First-principles data

Cd3Hg3Se2TeS3 (Cm, monoclinic) | rev-vdW-DF2 (remark: doubtful: it includes the strain energy of another functional's geometry) | mixing energy relative to Cd3Hg3Se2Te4 and Cd3Hg3Se2S4 in the Cm structure: 15.00 meV atom⁻¹